First-principles data

MgTiZn [P4/nmm], fixed MgHfZn cell by TM → N(E) within ~0.2 eV of E$_F$ 0.719 states/eV per atom